Calculated properties

DFT-r2SCAN predicts that the beryllium–beryllium complex (Be_B–Be_B) in BN (F-43m, cubic) (charge state 0) (remark: the ground state's spin is unsure) has a Bader charge of one B atom 3.4 Å from the defect center of 2.20 e.